Simulation summary

When rhombohedral PbS2Zn (No. 166) is calculated with PET-OMat-S (machine-learned potential), the average volume per atom is 21.4 Å^3/atom. When rhombohedral Mg2SSe (No. 166) (-1.2% biaxial strain in the (11-20) plane) is calculated with DFT (PBEsol), the c is 18.20 Å, the crystal density is 3.588 g/cm^3, the ⟨d_NN⟩ is 2.608 Å, the shortest bond length from Mg to its first coordination sphere is 2.589 Å, the longest Mg–neighbour distance in the first coordination sphere is 2.686 Å and the ε_⊥ (normal to the (11-20) plane) is 0.712 %. We ran DFT-LDA on orthorhombic GeSi9W5 (No. 42) (remark: doubtful: it includes the strain energy of another functional's geometry) and found that its formation energy from the elements is -0.37 eV per atom. We ran DFT-LDA on TiWRu2N2 (P4mm) and found that its N(E) within ~0.2 eV of E_F is 0.702 states/eV per atom. We ran PET-OMat-S (machine-learned potential) on rhombohedral Be3SSe3Zn (No. 160) and found that its wavenumber of the lowest-lying optical phonon at the Brillouin zone centre (negative if imaginary) is 105.5 cm^-1. When rhombohedral Ge3Sn (No. 160) (-1.5% uniaxial strain along [11-20]) is calculated with PBE+D3, the N(E) within ~0.2 eV of E_F is 0.058 states/eV per atom. When tetragonal GeO8Si3 (No. 81) (+1% biaxial strain in the (001) plane) is calculated with rigid-ion Morse (force field) (remark: doubtful), the average volume per atom is 18.0 Å^3/atom. We ran PET-OMat-S (machine-learned potential) on monoclinic N6TaW5 (No. 6) and found that its average volume per atom is 10.5 Å^3/atom.